Simulation summary

shorted capacitor of wurtzite Al0.67Sc0.33N (0001) on Pt(111) and under Zr-ended ZrN(111), 8 cation planes thick, ordered alloy with zigzag chains of the rarer cation, fcc Pt and rock-salt ZrN strained to fit the film, abrupt single-domain model, at the top electrode by PBEsol on r²SCAN+rVV10 geometries (remark: the same calculation in r2SCAN+rVV10 missed its lab check; a band edge may be pinned at the Fermi level; includes any change in the interface's bonding) => electron barrier change ΔΦ_n upon polarization switching (away from the electrode minus toward it) 0.56 eV
a shorted capacitor of wurtzite AlN (0001) between Pt(111) electrodes, 8 cation planes thick, fcc Pt strained to fit the film, single domain, with 1/3 F added for each outermost cation at its top interface, at the bottom electrode by r²SCAN+rVV10 (remark: this method missed its lab check; an electrode reconstructed; an interface reacted; includes any change in the interface's bonding) => electron barrier change ΔΦ_n upon polarization switching (away from the electrode minus toward it) -0.08 eV, λ_eff -0.003 angstrom
a shorted capacitor of polar (Pca21) ZrO2 (001) between Mo(110) electrodes, 8 cation planes thick, bcc Mo strained to fit the film, abrupt single-domain model, polarization counted from cubic fluorite, with 1/2 O added and 1/2 H added for each outermost cation at its top interface, at the bottom electrode by TASK on r²SCAN+rVV10 geometries (remark: the same calculation in r2SCAN+rVV10 missed its lab check; includes any change in the interface's bonding) => electron barrier change ΔΦ_n upon polarization switching (away from the electrode minus toward it) 0.03 eV
a shorted capacitor of wurtzite Al0.67Sc0.33N (0001) on Pt(111) and under Pd(111), 8 cation planes thick, ordered alloy with zigzag chains of the rarer cation, fcc Pt and fcc Pd strained to fit the film, abrupt single-domain model, at the bottom electrode by spin-polarized r²SCAN+rVV10 on geometries relaxed without spin (remark: the same calculation in r2SCAN+rVV10 missed its lab check; includes any change in the interface's bonding) => electron barrier change ΔΦ_n upon polarization switching (away from the electrode minus toward it) -0.33 eV
polar Pca2_1 HfO2(001) slab between the (110) faces of two tungsten electrodes shorted together, 8 cation planes thick, bcc W strained to fit the film, abrupt single-domain model, polarization counted from cubic fluorite, with 1/2 O added and 1/2 H added for each outermost cation at its top interface, at the top electrode by PBEsol on r²SCAN+rVV10 geometries (remark: the same calculation in r2SCAN+rVV10 missed its lab check; includes any change in the interface's bonding) => electron barrier change ΔΦ_n upon polarization switching (away from the electrode minus toward it) -0.06 eV
(0001)-oriented wurtzite-type Al0.86Sc0.14N between N-terminated WN(0001) electrodes at zero bias, 8-cation-layer monodomain film, minority cations ordered in zigzag chains, sharp interfaces, NiAs-structure WN electrodes strained to the film lattice by spin-polarized r²SCAN+rVV10 on geometries relaxed without spin (remark: the same calculation in r2SCAN+rVV10 missed its lab check; an electrode reconstructed; includes any change in the interface's bonding) => electron barrier change ΔΦ_n upon polarization switching (away from the electrode minus toward it) -0.27 eV
polar Pca2_1 HfO2(001) slab between the (110) faces of two molybdenum electrodes shorted together, 8 cation planes thick, bcc Mo strained to fit the film, abrupt single-domain model, polarization counted from cubic fluorite, with 1/2 O removed and 1/2 N added for each outermost cation at its top interface, at the top electrode by PBEsol on r²SCAN+rVV10 geometries (remark: the same calculation in r2SCAN+rVV10 missed its lab check; includes any change in the interface's bonding) => electron barrier change ΔΦ_n upon polarization switching (away from the electrode minus toward it) 0.49 eV
MFM capacitor at 0 V (ferroelectric: Pca21 Hf0.5Zr0.5O2 (001), both electrodes: Ni (001)), 8 cation layers thick, ordered alloy, fcc Ni strained to match the film, abrupt interfaces, single domain, polarization relative to cubic fluorite by PBEsol with a finer k-mesh on r²SCAN+rVV10 geometries (remark: the same calculation in r2SCAN+rVV10 missed its lab check; includes any change in the interface's bonding) => electron barrier change ΔΦ_n upon polarization switching (away from the electrode minus toward it) -0.44 eV
short-circuited Cu(001)/PbTiO3(001)/Cu(001) capacitor with a tetragonal P4mm film, TiO2-terminated, 17 cation planes, fcc-Cu electrodes strained to the film, abrupt single domain by spin-polarized r²SCAN+rVV10 on geometries relaxed without spin (remark: the same calculation in r2SCAN+rVV10 missed its lab check; the electrode is strained by up to 8.7%; carriers spilled into the film in r2SCAN+rVV10, so barriers and fields reflect a pinned band edge, not the interface; includes any change in the interface's bonding) => electron barrier change ΔΦ_n upon polarization switching (away from the electrode minus toward it) 1.00 eV
Al(111)/Al0.67Sc0.33N(0001)/W(110) capacitor, listed top to bottom, with wurtzite Al0.67Sc0.33N, short-circuited, 8 cation planes thick, ordered alloy with zigzag chains of the rarer cation, bcc W and fcc Al strained to fit the film, abrupt single-domain model, at the top electrode by r²SCAN+rVV10 (remark: this method missed its lab check; an electrode reconstructed; includes any change in the interface's bonding) => electron barrier change ΔΦ_n upon polarization switching (away from the electrode minus toward it) -0.13 eV, λ_eff -0.005 angstrom
metal–ferroelectric–metal stack (P4mm PbZr0.5Ti0.5O3 (001) film, IrAl (001) electrodes with Ir termination, short-circuited), 17 cation planes thick, ending in (Zr,Ti)O2, ordered alloy, CsCl-type IrAl strained to fit the film, abrupt single-domain model by LDA on r²SCAN+rVV10 geometries (remark: the same calculation in r2SCAN+rVV10 missed its lab check; the electrode is strained by up to 5.7%; sensitive to the k-mesh; carriers spilled into the film in r2SCAN+rVV10, so barriers and fields reflect a pinned band edge, not the interface; includes any change in the interface's bonding) => electron barrier change ΔΦ_n upon polarization switching (away from the electrode minus toward it) 1.14 eV
shorted metal-ferroelectric-metal structure of Pca2_1 Hf0.5Zr0.5O2(001) with Ti-terminated TiN(111) as top and bottom electrodes, 8 cation planes thick, ordered alloy, rock-salt TiN strained to fit the film, abrupt single-domain model, polarization counted from cubic fluorite, with La in place of all the outermost cations and 1/2 O removed for each outermost cation at its top interface, at the top electrode by spin-polarized r²SCAN+rVV10 on geometries relaxed without spin (remark: the same calculation in r2SCAN+rVV10 missed its lab check; sensitive to spin; includes any change in the interface's bonding) => electron barrier change ΔΦ_n upon polarization switching (away from the electrode minus toward it) 0.81 eV